Simulation summary

the Al adatom on fcc Al(100), ideal cut / DFT-r2SCAN (remark: this method missed its lab check) / Em 0.32 eV / activation energy of diffusion, formation plus migration 0.80 eV